| formula | symmetry | system | method | remark | result |
|---|---|---|---|---|---|
| InSbO3 | Pna21, #33 | (310) facet | r2SCAN meta-GGA | may be polar | surface energy per unit area 0.78 J/m^2 |
| WMo31O48 | R3, #146 | - | r2SCAN+U | - | bulk modulus K 196 GPa |
| GdIrIn | P-62m | - | r2SCAN meta-GGA | - | ΔEf -0.77 eV atom⁻¹ |
| B2 HfCo | Pm-3m, #221 | - | r2SCAN meta-GGA | - | bulk modulus K 152 GPa |